Computed values

| formula | case | theory | remark | result |
|---|---|---|---|---|
| the gas-phase reaction Ti(OMe)4(PH3) → Ti(OMe)4 + PH3 | - | r2SCAN-D4//PBE0-D3(BJ) | not checked against measurements; a ligand is only loosely held | bond dissociation energy at 298 K (as an enthalpy) 9.9 kJ/mol |
| gas-phase reaction HfCp2F2 → HfCp2F + F | - | ωB97M(2)//PBE0-D3(BJ) | not checked against measurements | bond dissociation energy at 298 K (as an enthalpy) 601.9 kJ/mol |
| the gas-phase reaction W(CO)5(SMe2) → W(CO)5 + Me2S | - | ωB97M(2)//PBE0-D3(BJ) | this method missed its lab check | bond dissociation energy at 298 K (as an enthalpy) 166.9 kJ/mol |
| gas-phase reaction Y(OMe)3 → Y(OMe)2 + OMe | - | ωB97M(2)//PBE0-D3(BJ) | not checked against measurements | bond dissociation energy at 298 K (as an enthalpy) 451.0 kJ/mol |
| the gas-phase reaction WCl4(NH2)2 → WCl4(NH2) + NH2 | - | CCSD(T)//PBE0-D3(BJ) | not checked against measurements | bond dissociation energy at 298 K (as an enthalpy) 220.1 kJ/mol |
| the gas-phase reaction SnMe3(CH2Ph) → SnMe3 + CH2Ph | - | ωB97M(2)//PBE0-D3(BJ) | - | bond dissociation energy at 298 K (as an enthalpy) 253.5 kJ/mol |
| gas-phase reaction SnCl4(NH3) → SnCl4 + NH3 | - | ωB97M-V//PBE0-D3(BJ) | not checked against measurements | bond dissociation energy at 298 K (as an enthalpy) 61.5 kJ/mol; reaction free energy at 298 K and 1 bar 22 kJ/mol; reaction free energy at 500 K and 1 bar -6 kJ/mol; reaction free energy at 700 K and 1 bar -32 kJ/mol |
| the gas-phase reaction SiH3(CF3) → SiH2(CF3) + H | - | ωB97M-V//PBE0-D3(BJ) | - | bond dissociation energy at 298 K (as an enthalpy) 392.0 kJ/mol; reaction free energy at 298 K and 1 bar 354 kJ/mol; reaction free energy at 500 K and 1 bar 328 kJ/mol; reaction free energy at 700 K and 1 bar 300 kJ/mol |
| gas-phase reaction ZrPhCl3 → ZrCl3 + Ph | - | ωB97M-V//PBE0-D3(BJ) | not checked against measurements | bond dissociation energy at 298 K (as an enthalpy) 331.2 kJ/mol; reaction free energy at 298 K and 1 bar 282 kJ/mol; reaction free energy at 500 K and 1 bar 246 kJ/mol; reaction free energy at 700 K and 1 bar 211 kJ/mol |
| gas-phase reaction InH2F → InH2 + F | - | ωB97M(2)//PBE0-D3(BJ) | not checked against measurements | bond dissociation energy at 298 K (as an enthalpy) 497.6 kJ/mol |
| the gas-phase reaction TeCl(SMe) → TeCl + SMe | - | ωB97M-V//PBE0-D3(BJ) | not checked against measurements; spin-orbit coupling is treated only roughly | bond dissociation energy at 298 K (as an enthalpy) 208.9 kJ/mol; reaction free energy at 298 K and 1 bar 167 kJ/mol; reaction free energy at 500 K and 1 bar 138 kJ/mol; reaction free energy at 700 K and 1 bar 109 kJ/mol |
| gas-phase reaction Ru(dmbd)(CO)3 → Ru(dmbd)(CO)2 + CO | dmbd: 2,3-dimethylbutadiene | ωB97M(2)//PBE0-D3(BJ) | this method missed its lab check | bond dissociation energy at 298 K (as an enthalpy) 178.0 kJ/mol |
| the gas-phase reaction HfCp2Br2 → HfCp2Br + Br | - | ωB97M(2)//PBE0-D3(BJ) | not checked against measurements | bond dissociation energy at 298 K (as an enthalpy) 387.8 kJ/mol |
| the gas-phase reaction SiH3(NsBu2) → SiH2(NsBu2) + H | - | PBE0-D3(BJ) | - | bond dissociation energy at 298 K (as an enthalpy) 350.1 kJ/mol; molar reaction entropy Δ_rS_m at 298 K and 1 bar 114 J/(mol K) |
| the gas-phase reaction TaCl5(AsH3) → TaCl5 + AsH3 | - | ωB97M(2)//PBE0-D3(BJ) | not checked against measurements | bond dissociation energy at 298 K (as an enthalpy) 51.9 kJ/mol |
| gas-phase reaction Li(NMe2) → Li + NMe2 | - | PBE0-D3(BJ) | not checked against measurements | bond dissociation energy at 298 K (as an enthalpy) 217.5 kJ/mol; molar reaction entropy Δ_rS_m at 298 K and 1 bar 125 J/(mol K) |
| gas-phase reaction MoCl5(PMe3) → MoCl5 + PMe3 | - | PBE0-D3(BJ) | this method missed its lab check | bond dissociation energy at 298 K (as an enthalpy) 146.3 kJ/mol; molar reaction entropy Δ_rS_m at 298 K and 1 bar 162 J/(mol K) |
| gas-phase reaction SeHEt → SeH + Et | - | CCSD(T)//PBE0-D3(BJ) | - | bond dissociation energy at 298 K (as an enthalpy) 261.8 kJ/mol |
| gas-phase reaction SnCl3(OiPr) → SnCl3 + OiPr | - | PBE0-D3(BJ) | not checked against measurements | bond dissociation energy at 298 K (as an enthalpy) 289.5 kJ/mol; molar reaction entropy Δ_rS_m at 298 K and 1 bar 181 J/(mol K) |
| gas-phase reaction SeH(tBu) → SeH + tBu | - | ωB97M(2)//PBE0-D3(BJ) | - | bond dissociation energy at 298 K (as an enthalpy) 260.6 kJ/mol |
| gas-phase reaction Bi(NHMe)3 → Bi(NHMe)2 + NHMe | - | CCSD(T)//PBE0-D3(BJ) | not checked against measurements | bond dissociation energy at 298 K (as an enthalpy) 219.7 kJ/mol |
| the gas-phase reaction SbMe2F → SbMe2 + F | - | PBE0-D3(BJ) | - | bond dissociation energy at 298 K (as an enthalpy) 445.5 kJ/mol; molar reaction entropy Δ_rS_m at 298 K and 1 bar 131 J/(mol K) |
| the gas-phase reaction SiBr(NMe2)3 → Si(NMe2)3 + Br | - | ωB97M(2)//PBE0-D3(BJ) | - | bond dissociation energy at 298 K (as an enthalpy) 429.0 kJ/mol |
| gas-phase reaction TaCl4(Me-amd) → TaCl4 + Me-amd | Me-amd: N,N'-dimethylacetamidinato | ωB97M-V//PBE0-D3(BJ) | not checked against measurements; unsure, as CCSD(T) disagrees | bond dissociation energy at 298 K (as an enthalpy) 375.0 kJ/mol; reaction free energy at 298 K and 1 bar 319 kJ/mol; reaction free energy at 500 K and 1 bar 279 kJ/mol; reaction free energy at 700 K and 1 bar 239 kJ/mol |